DFT (LDA) gives PtNi3Nb4 in #42 (remark: doubtful: it includes the strain energy of another functional's geometry) an energy of mixing from NbPt and NbNi in the Pmma structure of 28.09 meV/atom.